Calculated properties

- KTaO3 (Pm-3m): DD-r²SCANH with spin-orbit coupling calculated band gap 4.1 eV [expt.: band gap 3.57 eV (cubic perovskite, electroreflectance)]
- monoclinic PbSn2As3 (No. 12): r²SCAN+rVV10 calculated band gap 0.0 eV
- monoclinic TlSbI4 (No. 4): HSE06+D3 calculated band gap 2.2 eV
- monoclinic Tl2FeIF4 (No. 14): HSE06 calculated band gap 1.5 eV
- elpasolite Cs2KScCl6 (Fm-3m): an optimally tuned hybrid with spin-orbit coupling calculated band gap 8.1 eV
- monoclinic Be3AsP (No. 9): HSE06 calculated band gap 1.2 eV
- tetragonal KBa2SnS4Cl (No. 140): HSE06 calculated band gap 3.5 eV [expt.: KBa2SnS4Cl (phase not stated): band gap 2.3 eV]
- triclinic CuIn2Se3I (No. 1): HSE06 calculated band gap 1.6 eV